{"compound": "ordered Al1.5Ga0.5O3", "space_group": "Cm, no. 8", "system": "Ge on the Ga site, 1 out of 4", "method": "r2SCAN meta-GGA", "remark": "doubtful: it includes the strain energy of another functional's geometry", "substitution energy [eV]": 3.28}
{"compound": "gallium mercury arsenide Ga7HgAs8", "space_group": "P-4m2, no. 115", "system": "distant dopant pair", "method": "DFT (PBE)", "shortest distance between the two Hg atoms [Å]": 5.877}
{"compound": "Pb5SSe2Te2(11-20)", "space_group": "R3m, no. 160", "system": "slab thickness = 8.8 Å", "method": "PW91", "electron affinity [eV]": 3.60}
{"compound": "HfZr2Si3N8", "space_group": "P1, no. 1", "method": "DFT (PBEsol)", "longitudinal speed of sound in a polycrystal [km/s]": 6.701, "transverse speed of sound in a polycrystal [km/s]": 3.572, "elastic Debye temperature [K]": 524.8}
{"compound": "ordered Sc0.8In0.2N", "space_group": "C2/m, no. 12", "system": "C on the N site (next to 1 In and 5 Sc), 1 out of 15", "method": "DFT (PBE)", "substitution energy [eV]": 3.55}
{"compound": "FeSe2", "space_group": "Pa-3", "system": "(001) surface, 8.6 Å film", "method": "r2SCAN meta-GGA", "remark": "doubtful", "electron affinity [eV]": 4.36}
{"compound": "aluminum gallium phosphide AlGa5P6", "space_group": "Cm, no. 8", "system": "(010) facet, slab thickness = 5.8 Å", "method": "HSE06@PBE", "ionization energy [eV]": 5.96}
{"compound": "Zr2Ti2CN3", "space_group": "R3m", "system": "neutral N vacancy (next to 3 Ti and 3 Zr), 32-atom cell, from the pure elements", "method": "MACE-MPA-0 (machine-learned potential)", "formation energy [eV]": 2.88}